Calculations on tetragonal NdPd2Sn2 [No. 139] (-3% [100] uniaxial strain) with PBEsol yield a cell volume per atom of 22.1 Å^3/atom.
Calculations on BaSrNiVO6 [F-43m] with optB88-vdW yield a D(E) averaged from about 0.2 eV below to about 0.2 eV above E_F of 0.170 states/eV per atom, a spin polarisation in the vicinity of the Fermi level of 71.54 % and a largest local magnetic moment (spin contribution) of 0.774 μ_B.
With PET-MAD-S 1.6 (machine-learned potential), we obtain for tetragonal MgMoIr2 [No. 123] an isotropic shear modulus μ (Hill approximation) of 86.01 GPa, a Hill Young's modulus E_H of 218.6 GPa, a single-crystal elastic constant C11 of 282.1 GPa, a single-crystal elastic constant C12 of 75.80 GPa, a single-crystal elastic constant C13 of 136.0 GPa and a single-crystal elastic constant C33 of 180.6 GPa.
Calculations on tetragonal Ta2Co12AlGa [No. 139] with MVS yield a magnetic moment of 0.74 μB/atom.
Calculations on KRuO3 [P21/c] (+0.5% biaxial strain in the (001) plane) with optPBE-vdW yield a magnetic moment of 0.20 μB/atom.
With SevenNet-0 (machine-learned potential), we obtain for NpF3 [P63/mmc] a formation energy per atom of -3.37 eV atom⁻¹.
Calculations on IrCoRhAl4 [Amm2] with r2SCAN+rVV10 yield a cell volume per atom of 14.0 Å^3/atom.
Calculations on monoclinic C3H5N3O4 [No. 9] (under 6 GPa pressure) with HSE06+D3(BJ) yield a calculated E_g^dir of 4.699 eV.
With AFQMC, we obtain for cubic KBaAs [No. 216] a cohesive energy of the solid of 2.807 eV atom⁻¹.
Calculations on Ag4AlGa3S8 [C2] with PBEsol yield a hole conductivity effective mass (directional harmonic mean) of 0.428 m_e.
With PBEsol, we obtain for orthorhombic Sr3Ti2O7 [No. 44] (lattice fixed to that of Ca3Ti2O7) a nearest-neighbor distance averaged over all atoms of 2.040 Å and a mean radius of the first coordination shell around the strontium site of 2.548 Å.
Calculations on trigonal lanthanum titanium trioxide [No. 156] with r2SCAN yield a magnetic moment of 0.20 μB/atom. In experiments on LaTiO3 (phase not stated), the saturation moment per atom is 0.0014 μB (4.2 K, weak ferromagnet).
With PBEsol+SOC, we obtain for tetragonal YMn2C2 [No. 139] (AFM stacking of FM (100) layers) a magnetic moment of 0.00 μB/atom.
With AM05, we obtain for tetragonal GST124 [No. 119] a formation energy per atom of -0.01 eV atom⁻¹. In experiments on GeSb2Te4 (layered tetradymite-like, R-3m), the formation enthalpy is -79.14 kJ/mol (298 K, silver-saturated, extrapolated from 455-505 K, EMF of galvanic cells).
With HSE06, we obtain for orthorhombic Ba2SnSTe2Se [No. 71] (remark: doubtful: it includes the strain energy of another functional's geometry) a formation energy per atom of -1.30 eV atom⁻¹.
Calculations on alpha-quartz silica [No. 154] (strained +3% in shear between [0001] and [11-20]) with non-SCC DFTB (tight binding) yield an elastic strain energy of 1.617 meV atom⁻¹ and a shear stress of 1.387 GPa.
With LDA, we obtain for pyrite-type germanium dioxide an isotropic shear modulus μ (Hill approximation) of 157.7 GPa, a Hill Young's modulus E_H of 392.4 GPa, a single-crystal elastic constant C11 of 455.1 GPa, a single-crystal elastic constant C12 of 155.7 GPa and a single-crystal elastic constant C44 of 163.2 GPa. As measured, GeO2 (amorphous, glass) has a Young's modulus of 43.3 GPa. As measured, GeO2 (amorphous, vitreous) has a shear modulus of 18.1 GPa (298 K).
With MS-B86bl, we obtain for tetragonal Pt5Ag [No. 123] a cell volume per atom of 15.2 Å^3/atom.
With r2SCAN, we obtain for cubic NbAu7 [No. 225] a cell volume per atom of 17.7 Å^3/atom.
With Stillinger-Weber (force field), we obtain for a two-dimensional crystal of tungsten disulfide (+0.5% in-plane biaxial strain) an elastic strain energy of 0.680 meV atom⁻¹ and an average in-plane stress (tensile positive) of 0.763 N/m.
With r2SCAN, we obtain for tetragonal PdNiInSn [No. 99] (-1.2% [001] uniaxial strain) a D(E) averaged from about 0.2 eV below to about 0.2 eV above E_F of 0.362 states/eV per atom, an avg. Fermi velocity v_F of 6.886 10⁵ m/s, an elastic strain energy of 1.206 meV atom⁻¹ and an axial stress under uniaxial loading (tensile positive) of -1.811 GPa.
Calculations on cubic Zr12In2BiPb [No. 202] with PET-MAD-S 1.6 (machine-learned potential) yield a longitudinal sound velocity v_l (polycrystalline) of 4.455 km/s, a S-wave velocity of the polycrystalline material of 2.483 km/s and a Θ_D (elastic) of 290.0 K.
With PET-OMat-S (machine-learned potential), we obtain for orthorhombic ordered ZnS0.25Se0.75 [No. 38] a cell volume per atom of 22.7 Å^3/atom.
Calculations on tetragonal TaCo4Al5 [No. 123] with WC yield a calculated VBM–CBM gap of 0.00 eV.
With BLYP, we obtain for Cu5Fe [Cmmm] a magnetic moment of 0.43 μB/atom.
Calculations on tetragonal Ba2Al2O5 [No. 123] with SevenNet-0 (machine-learned potential) (remark: without LO-TO splitting) yield an ω_max(Γ) of 767 1/cm.
With PBEsol+D3(BJ), we obtain for orthorhombic SnH3Br [No. 36] a CBM effective mass of 0.35 m_e.
Calculations on rhombohedral PbOsF6 [No. 166] with SevenNet-0 (machine-learned potential) yield a single-crystal elastic constant C11 of 73.46 GPa, a single-crystal elastic constant C12 of 78.59 GPa, a single-crystal elastic constant C13 of 38.82 GPa, a single-crystal elastic constant C33 of 84.63 GPa and a single-crystal elastic constant C44 of -2.87 GPa.
With HSE06, we obtain for orthorhombic bismuth oxysulfide [No. 58] (+1% (100) biaxial strain) a cell volume per atom of 18.1 Å^3/atom.
With HSE06+D3(BJ), we obtain for triclinic C23H11F5O2S2 [No. 2] a calculated VBM–CBM gap of 2.22 eV.
Calculations on tetragonal V2GaS4 [No. 141] (-2% [110] uniaxial strain) with PBEsol yield an average lateral strain of 0.713 %.
Calculations on orthorhombic Pt3Ag5 [No. 65] with LDA (remark: doubtful: it includes the strain energy of another functional's geometry) yield a formation energy per atom of 0.07 eV atom⁻¹.